Computed values

crystal  space group  case  functional  remark  result
Al4TeSeS2  P3m1  -  PBE+D3(BJ)  doubtful  mean high-frequency relative permittivity 6.962
SnSb2S2Te2  R3m  +2.4% biaxial strain in the (0001) plane  rev-vdW-DF2  -  cell parameter a 4.260 Å; c-axis length 38.20 Å; density 5.655 g cm⁻³; mean NN distance 2.894 Å; minimum first-shell distance around S 2.771 Å; distance from S to its farthest first-shell neighbor 3.161 Å